{"formula": "Mo(110)-(2×1)-O (θ = 1/2, 3-fold hollow sites)", "case": "surface Mo atom (bonded to O and 10 Mo, and to C of the adsorbate; 1.0 Å below the adsorbate-free surface's top heavy atom) beside intact adsorbed Mo(CO)6, surface coverage 0.89 nm⁻²", "xc": "PBEsol ΔSCF on r2SCAN+rVV10 geometries", "remark": "its lab check passed, but had no case like this; at best metastable, as a reacted form is lower", "Mo 3d5/2 binding energy (referenced to the Fermi level, calibrated to one measured line) [eV]": 227.97, "ΔBE(Mo 3d5/2) vs. the substrate peak [eV]": 0.08}